At the anisotropic Eliashberg theory in r2SCAN level, orthorhombic Nb4V2Si5 (Ibam) shows an anisotropic Migdal–Eliashberg critical temperature Tc (r²SCAN, SOC-corrected where applicable) of 3.7 K.
According to anisotropic Eliashberg theory in r2SCAN, rhombohedral Li3YIn4 (R-3m) has an anisotropic Migdal–Eliashberg critical temperature Tc (r²SCAN, SOC-corrected where applicable) of 3.7 K.
At the anisotropic Eliashberg theory in r2SCAN level, LaRhGa4Ge2 (P4/mmm) shows an anisotropic Migdal–Eliashberg critical temperature Tc (r²SCAN, SOC-corrected where applicable) of 2.5 K.
At the anisotropic Eliashberg theory in r2SCAN level, tetragonal CaAg2Si2 (I4/mmm) shows an anisotropic Migdal–Eliashberg critical temperature Tc (r²SCAN, SOC-corrected where applicable) of 0.0 K.
At the anisotropic Eliashberg theory in r2SCAN level, tetragonal Ti5ON4 (I4/m) (spin-orbit: if heavy) shows an anisotropic Migdal–Eliashberg critical temperature Tc (r²SCAN, SOC-corrected where applicable) of 10.6 K.
At the anisotropic Eliashberg theory in r2SCAN level, hexagonal Sc2InSe (P6_3/mmc) shows an anisotropic Migdal–Eliashberg critical temperature Tc (r²SCAN, SOC-corrected where applicable) of 1.8 K.
At the anisotropic Eliashberg theory in r2SCAN level, orthorhombic CaRhAl (Pnma) (spin-orbit: if heavy) shows an anisotropic Migdal–Eliashberg critical temperature Tc (r²SCAN, SOC-corrected where applicable) of 0.2 K.
According to anisotropic Eliashberg theory in r2SCAN, In4PS3 (I4/mmm) has an anisotropic Migdal–Eliashberg critical temperature Tc (r²SCAN, SOC-corrected where applicable) of 10.0 K.